intermetallic V₈Mo [I4/mmm] was studied in r2SCAN, where its mean Bader effective charge QB of V equals 0.12 e and its mean Bader effective charge QB of Mo equals -0.96 e.
Within r2SCAN, La2Ag4Al5 [Fmmm] is found to have a mean Bader effective charge QB of La of 1.48 e, a mean Bader effective charge QB of Ag of -1.42 e and a mean Bader effective charge QB of Al of 0.54 e.
Within r²SCAN+rVV10, SnC₅ONH₄SCl [P1̄] is found to have a mean Bader effective charge QB of N of -0.74 e, a mean Bader effective charge QB of H of 0.12 e, a mean Bader effective charge QB of Sn of 1.25 e, a mean Bader effective charge QB of C of 0.13 e, a mean Bader effective charge QB of O of -0.72 e and a mean Bader effective charge QB of S of -0.21 e.
Within r2SCAN, Mn2NbGa [P4/mmm] is found to have a mean Bader effective charge QB of Mn of -0.03 e, a mean Bader effective charge QB of Nb of 0.57 e and a mean Bader effective charge QB of Ga of -0.51 e.